Calculated properties

r²SCAN run on MgO [Fm-3m], vacancy on the magnesium sublattice, overall spin moment 3 μB when the defect charge is +1, 2 μB when it is 0 (remark: one charge would lose its carrier to a band; depends on the cell's size; such values missed their lab check) finished: relaxation energy (charge +1, from the geometry of charge 0) = 0.44 eV, Huang Rhys factor (charge +1, from the geometry of charge 0) = 5.2, effective phonon energy (charge +1, along the +1/0 configuration coordinate) = 38 meV, relaxation energy (charge 0, from the geometry of charge +1) = 0.45 eV, Huang Rhys factor (charge 0, from the geometry of charge +1) = 5.3, effective phonon energy (charge 0, along the +1/0 configuration coordinate) = 46 meV
r²SCAN run on 4H-SiC, complex of magnesium on the silicon site and boron on the carbon site, on the quasi-cubic site of C and the quasi-cubic site of Si, net spin 1 μB at charge +2 and 2 μB at charge +1 (remark: it has rearranged away from the named sites; one charge is never the lowest (negative U); the same atoms are lower as another defect; such values missed their lab check) finished: relaxation energy (charge +2, from the geometry of charge +1) = 0.41 eV, Huang Rhys factor (charge +2, from the geometry of charge +1) = 8.7, effective phonon energy (charge +2, along the +2/+1 configuration coordinate) = 40 meV, relaxation energy (charge +1, from the geometry of charge +2) = 0.43 eV, Huang Rhys factor (charge +1, from the geometry of charge +2) = 9.1, effective phonon energy (charge +1, along the +2/+1 configuration coordinate) = 41 meV
r²SCAN run on monoclinic HfO2, complex of a vacancy on the oxygen sublattice and silicon on the hafnium site, 3-fold Hf-coordinated O site, mean distance 2.08 Å, total magnetic moment 1 μB for q = +1 and 0 μB for q = 0, metastable configuration for q = 0 (remark: one charge is never the lowest (negative U); such values missed their lab check) finished: relaxation energy (charge +1, from the geometry of charge 0) = 1.72 eV, Huang Rhys factor (charge +1, from the geometry of charge 0) = 49, effective phonon energy (charge +1, along the +1/0 configuration coordinate) = 31 meV, relaxation energy (charge 0, from the geometry of charge +1) = 1.05 eV, Huang Rhys factor (charge 0, from the geometry of charge +1) = 30, effective phonon energy (charge 0, along the +1/0 configuration coordinate) = 29 meV
r²SCAN run on β-Si3N4, complex of a vacancy on the nitrogen sublattice and carbon on the silicon site, N site, CN = 3 (Si), d_avg = 1.73 Å, M = 1 μB (q = +2), 0 μB (q = +1) (remark: one charge is never the lowest (negative U); one charge would lose its carrier to a band; from an extrapolated curve; such values missed their lab check) finished: relaxation energy (charge +2, from the geometry of charge +1) = 1.30 eV, Huang Rhys factor (charge +2, from the geometry of charge +1) = 34
DD-r2SCAN run on diamond cubic Si, complex of a carbon interstitial and a substitutional germanium impurity, overall spin moment 0 μB when the defect charge is 0, 1 μB when it is -1 (remark: such values missed their lab check) finished: relaxation energy (charge 0, from the geometry of charge -1) = 0.18 eV, Huang Rhys factor (charge 0, from the geometry of charge -1) = 8.3, effective phonon energy (charge 0, along the 0/-1 configuration coordinate) = 22 meV, relaxation energy (charge -1, from the geometry of charge 0) = 0.07 eV, Huang Rhys factor (charge -1, from the geometry of charge 0) = 3.4, effective phonon energy (charge -1, along the 0/-1 configuration coordinate) = 20 meV
DD-r2SCAN run on antiferrodistortive SrTiO3, rhenium on the titanium site, overall spin moment 2 μB when the defect charge is +1, 3 μB when it is 0 (remark: depends on the cell's size; may include a distortion of the host itself; such values missed their lab check) finished: relaxation energy (charge +1, from the geometry of charge 0) = 0.92 eV, Huang Rhys factor (charge +1, from the geometry of charge 0) = 17, effective phonon energy (charge +1, along the +1/0 configuration coordinate) = 45 meV, relaxation energy (charge 0, from the geometry of charge +1) = 0.88 eV, Huang Rhys factor (charge 0, from the geometry of charge +1) = 16, effective phonon energy (charge 0, along the +1/0 configuration coordinate) = 45 meV
DD-r2SCAN run on wurtzite GaN, complex of a vacancy on the nitrogen sublattice and iron on the gallium site, overall spin moment 4 μB when the defect charge is 0, 3 μB when it is -1 (remark: such values missed their lab check) finished: relaxation energy (charge 0, from the geometry of charge -1) = 0.87 eV, Huang Rhys factor (charge 0, from the geometry of charge -1) = 37, effective phonon energy (charge 0, along the 0/-1 configuration coordinate) = 20 meV, relaxation energy (charge -1, from the geometry of charge 0) = 0.93 eV, Huang Rhys factor (charge -1, from the geometry of charge 0) = 30, effective phonon energy (charge -1, along the 0/-1 configuration coordinate) = 27 meV
DD-r2SCAN run on sapphire (Al2O3), rhenium on the aluminum site, overall spin moment 0 μB when the defect charge is +4, 1 μB when it is +3 (remark: an unsure charge correction; such values missed their lab check) finished: relaxation energy (charge +4, from the geometry of charge +3) = 1.20 eV, Huang Rhys factor (charge +4, from the geometry of charge +3) = 16, effective phonon energy (charge +4, along the +4/+3 configuration coordinate) = 68 meV, relaxation energy (charge +3, from the geometry of charge +4) = 1.22 eV, Huang Rhys factor (charge +3, from the geometry of charge +4) = 16, effective phonon energy (charge +3, along the +4/+3 configuration coordinate) = 67 meV